First-principles data

Calculations on Zn2Cd3HgS4Se2 in P1 with DFT-HSE06 yield a calculated band-gap energy of 1.74 eV. Calculations on a neutral copper antisite on the indium site (Cu<sub>In</sub>) (10-fold site) in CuIn<sub>2</sub> in I4<sub>1</sub>/acd, No. 142 (24-atom cell) with DFT-r2SCAN yield an average outward relaxation of the first-neighbor shell around the defect of -0.060 Å and a maximum host-atom displacement of 0.237 Å. Calculations on Ga<sub>2</sub>GeBi(1 1 0) in I-42d, No. 122 (8.5 Å film) with DFT-r2SCAN yield a surface energy σ of 0.49 J m-2. Calculations on HfZrMnSi<sub>2</sub> in C2/m, No. 12 with WC (remark: doubtful: it includes the strain energy of another functional's geometry) yield a formation energy of -0.82 eV atom⁻¹. Calculations on Cd substituting for Zn in MgYAu2Zn2 in P-3m1 (1 in 12) with DFT-HSE06 yield a ΔE<sub>sub</sub> of 0.30 eV. Calculations on tantalum substituting for hafnium (Ta<sub>Hf</sub>) in Heusler HfNi<sub>2</sub>Sn (1 in 8) with DFT-PBEsol yield a DOS within ~0.4 eV of E<sub>F</sub> of 0.498 states/eV per atom. Calculations on the (001) surface of HfNbSn in I4/mmm (22.7 Å film) with rev-vdW-DF2 yield a WF of 3.99 eV. Calculations on Sr<sub>2</sub>Pt<sub>4</sub>Ga<sub>3</sub>Sn in P-4m2, No. 115 with DFT-PBEsol yield a DOS within ~0.4 eV of E<sub>F</sub> of 0.482 states/eV per atom. With rVV10, we obtain for NiSn<sub>3</sub> in P6<sub>3</sub>/m, No. 176 (remark: doubtful: it includes the strain energy of another functional's geometry) a formation energy of 0.00 eV atom⁻¹. Calculations on Ti<sub>2</sub>RuRh in Fm-3m, No. 225 with DFT-r2SCAN yield a lattice parameter a of 6.150 Å. With DFT-HSE06, we obtain for vacancy-ordered double perovskite Rb<sub>2</sub>PdBr<sub>6</sub>(1 1 0) (3.6 Å film) a calculated band-gap energy of 2.23 eV. With r2SCAN+D3(BJ), we obtain for iodine substituting for tellurium (I<sub>Te</sub>) (site 5 of 5) in Bi<sub>2</sub>Sb<sub>2</sub>STe<sub>5</sub> in Cm, No. 8 (1 in 15) (remark: doubtful) a ΔE<sub>sub</sub> of 0.10 eV. With vdW-DF-cx, we obtain for Nb<sub>2</sub>Cu(0 0 1) in P4/nmm, No. 129 (9.0 Å film) a WF of 3.05 eV. Calculations on InSb<sub>3</sub>Te<sub>6</sub> in Pm, No. 6 with DFT (LDA) yield a formation energy of -0.16 eV atom⁻¹. Calculations on Ti<sub>2</sub>TaW<sub>2</sub>Mo<sub>4</sub>(0 0 1) in C2/m, No. 12 (13.4 Å film) with DFT-r2SCAN yield a mean nearest-neighbour distance of 2.672 Å, a vertical distance between the film's topmost and bottommost nuclei of 11.16 Å and a smallest interatomic separation of 2.597 Å. With DFT-r2SCAN, we obtain for iron substituting for zinc (Fe<sub>Zn</sub>) (next to 4 Se) in HgZn<sub>2</sub>Se<sub>2</sub>Te in P3m1, No. 156 (1 in 8) a largest single-site spin moment (m<sub>max</sub>) of 3.470 μ_B. Calculations on phosphorus substituting for selenium (P<sub>Se</sub>) (next to 3 Zr) in ZrPtSe<sub>2</sub>Te<sub>2</sub> in P3m1, No. 156 (1 in 8) with vdW-DF-C09 yield a DOS within ~0.4 eV of E<sub>F</sub> of 0.213 states/eV per atom. With BEEF-vdW, we obtain for TiNbCN in I4<sub>1</sub>md, No. 109 a calculated band-gap energy of 0.00 eV. With HSE06+D3, we obtain for a freestanding sheet of C<sub>2</sub>N<sub>2</sub>H<sub>5</sub>Cl in Cmc2<sub>1</sub>, No. 36 (1 layer) an electron effective mass of 3.10 m0. Calculations on BaZnIn<sub>3</sub>(1 0 0) in I4mm, No. 107 (4.7 Å film) with DFT-r2SCAN yield a WF of 3.62 eV. With DFT-PBEsol, we obtain for BaSr<sub>2</sub>LaIn<sub>4</sub> in I4/mmm, No. 139 a formation energy of -0.46 eV atom⁻¹. With PET-OMAD-S (machine-learned potential), we obtain for Ta<sub>4</sub>MoC<sub>4</sub>(1 0 0) in I4/m, No. 87 (3.5 Å film) a surface energy σ of 3.03 J m-2. With r2SCAN+D4, we obtain for Na<sub>2</sub>TlAs(0 1 0) in P2<sub>1</sub>/m, No. 11 (6.8 Å film) a surface energy σ of 0.43 J m-2. With optPBE-vdW, we obtain for nitrogen substituting for oxygen (N<sub>O</sub>) (4-fold site) in Zn<sub>2</sub>SiO<sub>4</sub> in P-3m1, No. 164 (12.5% N) a cell spin magnetic moment of 1 μ_B and a largest single-site spin moment (m<sub>max</sub>) of 0.380 μ_B. With DFT-r2SCAN, we obtain for the (10-10) surface of ScMnGe in P-62m (11.3 Å film) a magnetization M of 1.26 μB/atom. With r2SCAN+rVV10, we obtain for Zr<sub>2</sub>Sn(1 0 0) in P4/nmm, No. 129 (8.1 Å film) a calculated band-gap energy of 0.00 eV. Calculations on VS in Pnma, No. 62 with DFT-PBEsol yield a DOS within ~0.2 eV of E<sub>F</sub> of 0.902 states/eV per atom. With DFT-HSE06, we obtain for indium substituting for cadmium (In<sub>Cd</sub>) (site 1 of 3) in MgCd<sub>3</sub>SSe<sub>3</sub> in Pm, No. 6 (16.7% In) a calculated largest eigenvalue gap in the neighborhood of the Fermi level of 1.581 eV and a calculated HOMO-LUMO gap of 0.000 eV. With DFT (LDA), we obtain for SrPd<sub>2</sub>Sb(0 0 1) in Pnma, No. 62 (9.5 Å film) a WF of 3.49 eV. Calculations on a neutral scandium antisite on the vanadium site (Sc<sub>V</sub>) in ScVF<sub>6</sub> in Fm-3m, No. 225 (32-atom cell) with TM yield an electron spin polarization in an energy window around E<sub>F</sub> of 100 %, a cell spin magnetic moment of 5.997 μ_B and a largest single-site spin moment (m<sub>max</sub>) of 1.827 μ_B. With DFT-r2SCAN, we obtain for a neutral magnesium antisite on the barium site (Mg<sub>Ba</sub>) in BaSrMg<sub>2</sub>Si<sub>2</sub> in P4mm, No. 99 (24-atom cell) a DOS within ~0.4 eV of E<sub>F</sub> of 0.122 states/eV per atom. Calculations on YScInN<sub>3</sub>(1 0 0) in P4/nmm, No. 129 (6.6 Å film) with DFT-HSE06 yield a calculated E<sub>g</sub> (direct) of 1.501 eV.